Calculated properties

Calculations on GaMoO4 (space group I4_1md) with r2SCAN+U (remark: without LO-TO splitting) yield a highest-frequency Γ mode without LO–TO splitting of 842 cm⁻¹.